DFT results

r2SCAN+rVV10 predicts that Ni3Fe (No. 47) has a DOS within ~0.2 eV of EF of 0.763 states/eV per atom, an avg. Fermi velocity vF of 3.607 10⁵ m/s, a DOS spin polarization near EF of -64.41 %, a largest atomic spin magnetic moment of 3.053 Bohr magnetons and a ΔE relative to Pm-3m of 58.15 meV/atom. Experimentally, Ni3Fe (Cu3Au type (L1_2), Pm-3m) has an ordered moment of 2.97 μB (for Fe, 298 K, neutron diffraction and magnetization). WC predicts that MAX-phase V2GaC has a DOS within ~0.2 eV of EF of 0.570 states/eV per atom.